Crystal  Space group  Case  Method  Remark  Result
L12 TiAl3  Pm-3m  lithium dopant on an aluminum site (Li(Al)), 1 out of 24  r2SCAN  -  electronic DOS in a window of about ±0.4 eV centered on the Fermi energy 0.485 states/eV per atom
ordered Ga0.75Al0.25P0.5Sb0.5  Pm  neutral antimony vacancy (V(Sb)) (next to 1 Al and 3 Ga), 32-atom supercell, referenced to the pure elements  HSE06  doubtful: it includes the strain energy of another functional's geometry  ΔE_f 2.8 eV
Ta2Pd  P4/nmm  -  MS1  -  electronic DOS in a window of about ±0.2 eV centered on the Fermi energy 0.798 states/eV per atom
VWTaC3  P3m1  -  PBEsol  without LO-TO splitting  highest Γ-point phonon frequency 686 1/cm